At the r2SCAN+rVV10 level, GaGeS (R-3m) shows a formation energy of -0.47 eV per atom.

At the r²SCAN level, titanium zinc telluride (Ti6ZnTe2) (P-62m, no. 189) shows a volume of 17.9 Å³ per atom.

At the r²SCAN level, Y6IrS5 (C2/m) shows an elastic constant (C46) of 13.0 GPa.

According to r²SCAN, the Hf-Mn-Ir compound Hf2Mn3Ir (R-3m, no. 166) has an elastic constant (C11) of 237 GPa, an elastic constant (C12) of 85.9 GPa, an elastic constant (C13) of 80.0 GPa, an elastic constant (C33) of 294 GPa, an elastic constant (C44) of 103 GPa and an elastic constant (C14) of 16.9 GPa.

According to r²SCAN, HfZr2Rh (Cmcm) has a mean Bader charge (Hf) of 0.80 e, a mean Bader charge (Zr) of 0.68 e and a mean Bader charge (Rh) of -2.16 e.

According to r2SCAN shifted to the HSE06 gap + SOC, SrPbI4 (P2/m) has an onset of direct absorption at 1 per μm of 2.95 eV, a computed onset above band gap of 0.05 eV, an onset of direct absorption at 10 per μm of 3.14 eV, a direct absorption at 589 nm of 0.00 per μm and an efficiency of an ideal solar cell 0.5 μm thick by direct absorption of 5.0 %.

At the r²SCAN level, palladium copper germanide (Pd2CuGe4) (R-3m, no. 166) shows an interband ε2 (0.5 eV) of 86, an interband ε2 (0.75 eV) of 58, an interband ε2 (1 eV) of 51, an interband ε2 (1.25 eV) of 35, an interband ε2 (1.5 eV) of 24 and an interband ε2 (2 eV) of 21.

According to r²SCAN, the Y-Sc-Rh compound Y3ScRh4 (P4/mmm, no. 123) has a bulk modulus of 124 GPa.

According to r2SCAN+rVV10, Y4GaPTe2 (P2/m) has a mean Bader charge (Y) of 1.71 e, a mean Bader charge (Ga) of -2.03 e, a mean Bader charge (P) of -1.99 e and a mean Bader charge (Te) of -1.41 e.

According to r2SCAN+U shifted to the HSE06 gap, potassium lanthanum cerium oxide (K3La2CeO6) (C2/m, no. 12) has a refractive index at 589 nm (perpendicular to the ab plane) of 1.79, a refractive index at 589 nm (along a) of 1.89 and a refractive index at 589 nm (along b) of 1.89.

At the r²SCAN level, hafnium aluminum germanide (Hf4AlGe7) (I-4m2, no. 119) shows a unscreened plasma energy of free electrons of 2.81 eV, a least unscreened plasma energy over polarisations of 1.86 eV, a lowest plasmon of 18.28 eV, a sunlight absorbed by an opaque piece of 42 %, a daylight through a 10 nm film of 15 % and a width of hyperbolic range of 0.00 eV.

According to r²SCAN, tin tantalum niobium selenide (Sn2TaNbSe4) (P-6m2, no. 187) has a mean Bader charge (Sn) of 0.35 e, a mean Bader charge (Ta) of 1.50 e, a mean Bader charge (Nb) of 1.38 e and a mean Bader charge (Se) of -0.90 e.